Computed values

Calculations on an Al atom (bonded to 3 O at 1.82 to 1.86 Å and 3 Mo at 2.78 to 3.00 Å; 2.3 Å into the amorphous Al2O3 from the electrode's outer plane) in a stack of amorphous Al2O3 between Mo(110) electrodes with PBEsol ΔSCF on r2SCAN geometries (remark: atoms' shifts narrowly missed their lab check; one small model of the interface; the stack has a lower, rebuilt form; the oxide's binding energies are probably too high) yield a core-level Al 2p binding energy (from the Fermi level, calibrated to one measured line) of 74.15 eV.
Calculations on the F_O–N_O complex in rhombohedral lanthanum aluminum oxide in #167 (most stable configuration of each charge state) with DD-r2SCAN (remark: rough, as the host's stress is far from linear; not checked against measurements) yield a lowest principal value of the elastic dipole (positive if it expands the crystal) (charge 0) of 1.6 eV, a middle principal value of the elastic dipole (positive if it expands the crystal) (charge 0) of 2.8 eV and a highest principal value of the elastic dipole (positive if it expands the crystal) (charge 0) of 7.9 eV.